YLaAgCu in F-43m | GGA-PBEsol | heat of formation -0.18 eV per atom
MgZnSi2SbP3 in P1 | HSE | calculated energy gap 1.60 eV
CuAsSe in P-3m1 | r2SCAN+SOC | heat of formation -0.11 eV per atom
KBC in P-6m2 | HSE03 | calculated energy gap 0.50 eV
RbK2F3 in Immm | PET-MAD-S 1.6 (machine-learned potential) | Voigt–Reuss–Hill shear modulus 10.65 GPa | E_VRH 28.30 GPa | Poisson's ratio (Voigt–Reuss–Hill average) 0.328 | speed of sound (longitudinal, polycrystalline) 3.782 km s⁻¹ | S-wave velocity of the polycrystalline material 1.912 km s⁻¹ | elastic Debye temperature θ_D 231.4 K
CdTiTeO6 in P312 | LDA (remark: doubtful: it includes the strain energy of another functional's geometry) | heat of formation -2.07 eV per atom
RbNaCdF6 in P312 | SCAN+rVV10 | electronic DOS in a window of about ±0.2 eV centered on the Fermi energy 1.208 states/eV per atom
Co4Ni in Immm | LDA (remark: doubtful: it includes the strain energy of another functional's geometry) | heat of formation 0.05 eV per atom